Simulation summary

At the DFT (r2SCAN) level, B at the Σ11 (332)[1-10] symmetric tilt grain boundary in bcc Mo (one solute atom per 0.93 nm²) (remark: not checked against measurements) shows a free-surface segregation energy from an interstitial site in bulk Mo (negative if bound) (solute at its most stable site on either fracture surface) of -2.04 eV. According to DFT (r2SCAN), H at the coincidence interface of Mo(001) with TiN(001) (one solute atom per 0.79 nm², matched at 8:9 surface cells, rotated by 45°, TiN strained by -0.7% and -0.7%) (remark: not checked against measurements; an idealized interface, with no sites tried inside the TiN) has a free-surface segregation energy from an interstitial site in bulk Mo (negative if bound) (solute on the TiN fracture surface) of -0.42 eV.